Calculated properties

[r²SCAN+rVV10] alpha-GeSe (space group Pnma, no. 62), Asᵢ center (remark: this charge state isn't settled): distance from the As atom to its nearest neighbour, Ge (charge +1) = 2.49 Å, distance from the As atom to its nearest neighbour, Se (charge -1) = 2.30 Å
[HSE06] zinc-blende Ge₀.₅Si₀.₅, Asᵢ center: distance from the As atom to its nearest neighbour, Ge (charge +1) = 2.42 Å, distance from the As atom to its nearest neighbour, Ge (charge 0) = 2.33 Å, distance from the As atom to its nearest neighbour, Si (charge -1) = 2.21 Å
[r²SCAN+rVV10] ordered GeSe₀.₇₅S₀.₂₅ (space group P-1, no. 2), As_Se center, ordered compound, not a random alloy, Wyckoff site 2i, 3 × Ge at d_avg = 2.57 Å: distance from the As atom to its nearest neighbour, Ge (charge -1) = 2.53 Å, displacement of the As atom from the lattice site (charge -1) = 0.16 Å
[HSE06] cristobalite-like GeSe2 (space group I-42d), As on Se's site: distance from the As atom to its nearest neighbour, Ge (charge +1) = 2.49 Å, displacement of the As atom from the lattice site (charge +1) = 0.74 Å, distance from the As atom to its nearest neighbour, Ge (charge 0) = 2.43 Å, displacement of the As atom from the lattice site (charge 0) = 0.24 Å, distance from the As atom to its nearest neighbour, Ge (charge -1) = 2.34 Å, displacement of the As atom from the lattice site (charge -1) = 0.20 Å